First-principles data

Crystal  Case  Method  Remark  Quadrupole coupling C_Q of ⁷¹Ga [MHz]
a-InGaZnO4 (cooling rate 270 K/ps)  Ga atom (bonded to 5 O; 3.87 Å from the defect) at interstitial H (charge +1; as a hydroxyl; nearest metals Ga at 2.3 Å, Zn at 2.5 Å, Zn at 2.7 Å, In at 2.8 Å and In at 3.5 Å)  HSE06 on r²SCAN geometries  such values missed their lab check; a learned potential made the glass; includes a lasting rearrangement of the glass  -13.6